Calculated properties

When gaseous CoMe (name: methylcobalt) is calculated with B2GP-PLYP-D3(BJ)//ωB97X-D3(BJ) (remark: not checked against measurements; spin-contaminated; an electronic state is unsure; a ground state's spin is unsure), the adiabatic electron affinity is 0.73 eV.
When aqueous-phase [VOCl2(OH)(H2O)]− (distorted trigonal bipyramidal, doublet) is calculated with ωB97M-V/SMD//B3LYP-D4 with no outer waters, the IAO net charge q(V) is 1.27 e, the mean partial charge per chlorine ligand in the intrinsic atomic orbital basis is -0.63 e, the net charge on the water ligand from IAO population analysis is 0.15 e, the hydroxo ligand charge q(OH) from IAO population analysis is -0.54 e, the IAO partial charge on the oxo oxygen is -0.62 e and the IAO partial charge of the most positively charged hydrogen atom is 0.435 e.
When the gas-phase dissociative electron attachment e⁻ + IrO2I → IrOI⁻ + O is calculated with PBE0-D3(BJ)//ωB97X-D3(BJ) (remark: not checked against measurements; a ground state's spin is unsure), the 0 K thermochemical threshold energy is 2.40 eV.
When zinc replacing aluminum at the intrinsic stacking fault on the (111) plane in aluminium in Fm-3m, no. 225 is calculated with r2SCAN (VASP) (remark: not checked against measurements), the ΔE_seg (site adjacent to the fault plane, nearest position, negative = segregation favored) is 0.007 eV and the ΔE_seg (most favorable site near the fault, negative = segregation favored) is -0.005 eV.
We ran DFT (PBEsol) on polar orthorhombic Hf0.5Zr0.5O2 (space group 29) with cation-site Er at 6.25% and compensating O vacancies on 1.56% of the O sublattice (film orientation (001), +2% biaxial strain, Hf15Zr15Er2O63 simulation cell, one quasi-random structure) (remark: not checked against measurements) and found that its mean static relative permittivity at constant strain is 26.5, its through-thickness static dielectric constant at fixed strain is 27.2, its mean optical dielectric constant is 5.24, its clamped static relative permittivity along a (long axis) is 22.5, its static dielectric constant along b at fixed strain is 29.9 and its static dielectric constant along the polar c axis at fixed strain is 27.2.
When LiAg2Al in Fm-3m, no. 225 (at the r2SCAN equilibrium geometry) is calculated with PBEsol + Boltzmann transport with a constant mean free path (remark: not checked against measurements), the orbital magnetoresistance with the field perpendicular to the current (three-axis average, field × mean free path = 100 T nm) is 0.53 %, the orbital magnetoresistance with the field perpendicular to the current (three-axis average, field × mean free path = 1000 T nm) is 19 %, the ordinary (orbital) longitudinal magnetoresistance averaged over three axes at a field–mean-free-path product of 100 T nm is 0.21 % and the ordinary (orbital) longitudinal magnetoresistance averaged over three axes at a field–mean-free-path product of 1000 T nm is 8.1 %.
We ran PBE0-D3(BJ)/SMD//B3LYP-D4 with no outer waters and a literature proton hydration energy on the aqueous half-reaction [FeCl(H2O)5]²⁺ + e⁻ ⇌ [FeCl(H2O)5]⁺ (remark: the same calculation in ωB97M-V/SMD missed its lab check; the method's mean absolute error on like measurements is 0.38 V) and found that its standard redox potential (vs. SHE) is 1.23 V.
We ran r2SCAN+rVV10 on an unsupported 6-cation-layer (100) slab cleaved from ferroelectric o-HfO2 (Pca21) (1 by 2 cell, nothing adsorbed on either side, c is the polar direction) (remark: this method missed its lab check) and found that its relative change in interlayer spacing from the bulk value for cation layers 1 and 2 (layer 1 at the surface, mean of the two faces) is 1.3 %, its relative change in interlayer spacing from the bulk value for cation layers 2 and 3 (layer 1 at the surface, mean of the two faces) is 0.9 % and its relative change in interlayer spacing from the bulk value for cation layers 3 and 4 (layer 1 at the surface, mean of the two faces) is 0.6 %.
We ran DFT (r2SCAN) on a Ni dopant on a Ba site (NiBa) in tetragonal barium metatitanate (remark: the perfect host is probably unstable at 0 K) and found that its Bader charge of the Ni atom in charge state +2 is 1.42 e, its Bader charge of the Ni atom in charge state +1 is 1.33 e and its Bader charge of the Ni atom in charge state -1 is 0.79 e.
We ran r2SCAN+rVV10 on a shorted capacitor of tetragonal (P4mm) BaTiO3 (001) between Pt(001) electrodes (13 cation planes thick, ending in BaO, fcc Pt strained to fit the film, abrupt single-domain model, at the interface that the polarization points away from) (remark: not checked against measurements) and found that its 2D density of O(film)···Pt(electrode) close contacts is 6.4 per nm², its d_min(O_film–Pt_electrode) is 2.09 Å, its mean contact distance between the film's oxygen and the electrode's platinum atoms is 2.09 Å, its 2D density of Ba(film)···Pt(electrode) close contacts is 31.8 per nm², its d_min(Ba_film–Pt_electrode) is 2.89 Å and its mean contact distance between the film's barium and the electrode's platinum atoms is 3.56 Å.
When t-PbTiO3 with V_O at the 180° DW on (100) (epitaxially strained to SrTiO3 (a and b fixed), charge state q = +2, defect at fractional coordinates (0.5, 0.5, 0) of the non-polar parent cell, one defect per 145 Å² of wall) is calculated with r2SCAN+rVV10 (remark: not checked against measurements; uncorrected for its images' field, which can attract the wall), the Eb to the domain wall (positive if attractive) is 0.326 eV and the magnitude of the defect energy difference between the two domains is 0.001 eV.
We ran rev-vdW-DF2 on the band of the symmetric Si-B stretch of BH2 bonded to two Si (mixed with the motion of the slab's own bonds; one mode per cell) at the reacting site after the step B2H6(g) → BH3* + BH3(g) (at the two atoms of one dimer (bare Si and bare Si)) on otherwise H-covered Si(001)-2×1 (2.4 nm² cell) (remark: the product may have lower forms) and found that its average bond length for the stretching mode is 2.070 Å.